First-principles data

formula	space group	theory	computed band gap [eV]
CaAu3B	P-6m2	OFR2	0.0